Computed values

At the r²SCAN+D3(BJ) level, SiH4 [C2/c] shows a harmonic mean of the directional hole effective masses of 1.337 m0 and a median of the optical transition energies of 9.078 eV.
At the r2SCAN level, ordered Ba0.25Sr0.75S [P4/mmm] shows a harmonic mean of the directional hole effective masses of 0.580 m0, a Voigt–Reuss–Hill shear modulus of 31.88 GPa, an aggregate Young's modulus Y (VRH) of 78.82 GPa, an elastic modulus C11 of 89.66 GPa and an elastic modulus C12 of 41.08 GPa.
According to SCAN, LuF3 [P63/mmc] (remark: doubtful) has a harmonic mean of the directional hole effective masses of 2.249 m0.
At the mBJ level, AlO [Imm2] (lattice parameters set to GaO values) shows a harmonic mean of the directional hole effective masses of 1.545 m0.
According to LDA, BaHfAs2O8 [P-3m1] (lattice parameters set to BaHfP2O8 values) (remark: doubtful) has a harmonic mean of the directional hole effective masses of 3.148 m0.
At the r²SCAN+D3(BJ) level, C16H11IO [P1] shows a harmonic mean of the directional hole effective masses of 2.422 m0.
At the mBJ level, BaSr2Ti3O9 [P-3m1] shows a harmonic mean of the directional hole effective masses of 1.352 m0.
According to LDA, NaGaSe2 [Ibam] (on the lattice of AgGaSe2) (remark: doubtful) has a harmonic mean of the directional hole effective masses of 0.467 m0.
According to MS0, SrTa2O6 [P-31m] (remark: doubtful) has a harmonic mean of the directional hole effective masses of 5.073 m0.
At the PBEsol level, ordered Cd0.25Zn0.75O [P-4m2] shows a harmonic mean of the directional hole effective masses of 0.244 m0.
According to rev-vdW-DF2, Sn3O4 [P21/c] (-0.75% uniaxial strain along [001]) has a harmonic mean of the directional hole effective masses of 2.943 m0, a strain energy of 0.246 meV/atom and a uniaxial tensile stress (negative in compression) of -0.558 GPa.
At the r2SCAN level, BaSrAg2Te2F2 [P4mm] shows a harmonic mean of the directional hole effective masses of 0.530 m0.
According to r²SCAN+D3(BJ), ZrSnS2Se2 [P-3m1] has a harmonic mean of the directional hole effective masses of 0.363 m0.
At the LDA (VWN) level, GaBr2 [C2/m] (P = 6 GPa) shows a harmonic mean of the directional hole effective masses of 0.577 m0.
At the r²SCAN+rVV10 level, C22F14 [P21/c] (-3% biaxial strain in the (010) plane, other dimensions held) shows a harmonic mean of the directional hole effective masses of 1.392 m0.
According to r2SCAN, KIrSe2 [R-3m] has a harmonic mean of the directional hole effective masses of 0.858 m0, a Voigt–Reuss–Hill shear modulus of 36.05 GPa, an aggregate Young's modulus Y (VRH) of 91.00 GPa, an elastic modulus C11 of 152.8 GPa and an elastic modulus C12 of 44.79 GPa.
According to r2SCAN, Mg2CuGaSe4 [Aem2] (remark: doubtful) has a harmonic mean of the directional hole effective masses of 0.626 m0.
According to PBEsol, Al6N5As [R3] (+1% biaxial strain in the (0001) plane) has a harmonic mean of the directional hole effective masses of 0.764 m0, a strain energy of 2.583 meV/atom and a mean biaxial stress (tension positive) of 3.444 GPa.
At the r²SCAN+D3(BJ) level, HfZrSnS6 [R-3] shows a harmonic mean of the directional hole effective masses of 0.890 m0.
At the r2SCAN level, Na2AuGaF6 [C2/m] (remark: doubtful) shows a harmonic mean of the directional hole effective masses of 4.990 m0.
According to MGGAC, KAgO2 [C2/m] has a harmonic mean of the directional hole effective masses of 1.819 m0.
According to PBEsol, K2CdGeSe3S [Cmc21] has a harmonic mean of the directional hole effective masses of 0.903 m0 and an energy relative to the Cm ordering of -1.059 meV/atom.
At the OFR2 level, ordered Ga0.6Al0.4P0.8Sb0.2 [Imm2] (+1.5% (001) biaxial strain) (remark: doubtful) shows a harmonic mean of the directional hole effective masses of 0.255 m0.
According to rev-vdW-DF2, ordered GaTe0.25Se0.75 [P6_3mc] has a harmonic mean of the directional hole effective masses of 0.128 m0.